Simulation summary

cubic CaTe2 in Pa-3, no. 205; DFT-PBE; hole mass (harmonic mean over directions) 0.920 m_e
α-HfNBr, sheet, 3 monolayers; optB88-vdW; electron affinity 4.16 eV
NiSi, (001) film, approximately 11 Å thick, with Pd on the outermost Ni sites; DFT-PBEsol; density of states within about 0.2 eV of the Fermi level 0.332 states/eV per atom
quartz (SiO2) in P3121, no. 152, (0001) surface, d_slab = 7.3 Å; DFT-PBEsol; mean distance to the nearest neighbour 1.589 Å; distance between the film's outermost nuclei 6.441 Å; shortest distance between two atoms 1.524 Å
Al3BP4 in P-43m; DFT-PBE; energy of formation -0.42 eV per atom
hexagonal Sc2Pb(10-10) surface in P63/mmc, no. 194, d_slab = 4.4 Å; DFT-PBE; mean distance to the nearest neighbour 3.028 Å; distance between the film's outermost nuclei 3.057 Å; shortest distance between two atoms 2.979 Å
orthorhombic W3SiGe5 in Fmm2, no. 42; DFT-PBE; density 11.49 g/cm³; mean distance to the nearest neighbour 2.671 Å; lattice constant a 4.702 Å; lattice constant b 14.11 Å; lattice constant c 8.211 Å; mean distance from Si to its 10 nearest neighbours 2.716 Å
monoclinic Y2ScGaN4 in C2/m, no. 12; DFT (r2SCAN); hole mass (harmonic mean over directions) 0.524 m_e
chalcopyrite MgSiP2 in I-42d, no. 122; DFT-PBEsol; bulk modulus 76 GPa
cubic Zr(001) surface in Fm-3m, no. 225, d_slab = 6.7 Å; DFT (LDA) (remark: doubtful: it includes the strain energy of another functional's geometry); surface energy 1.63 J/m² [lab value: Zr (α (hcp), P63/mmc): mean surface energy = 1.9 J/m²]
hexagonal ZrCl3 in P63/mcm, no. 193, substitutional Ti on the Zr site (Ti_Zr), 1 in every 6 substituted; DFT (LDA) (remark: doubtful: it includes the strain energy of another functional's geometry); substitution energy 0.38 eV
monoclinic PtPdSi2(010) surface in P21/m, no. 11, d_slab = 3.6 Å; DFT (r2SCAN) (remark: doubtful: it includes the strain energy of another functional's geometry); surface energy 1.27 J/m²
trigonal NbSnS4 in P3m1, no. 156, neutral native S interstitial (S_i), 24-atom supercell; r²SCAN+D3(BJ); density of states within about 0.4 eV of the Fermi level 0.249 states/eV per atom
monoclinic ZrSe3 in P21/m, no. 11, sheet, 2 monolayers; DFT (LDA); work function 5.39 eV
FeCoNi in Imm2, (100) surface, 3.7 Å film; DFT-PBE; surface energy 2.29 J/m²
trigonal HfZrCrN3 in P3m1, no. 156, neutral native N interstitial (N_i), 36-atom cell, chemical potentials of the pure elements; DFT-PBE; defect formation energy 2.90 eV